DFT results

With r2SCAN+rVV10, we obtain for Cs2Ag2TiSe4 (No. 21) a formation enthalpy of -1.11 eV per atom.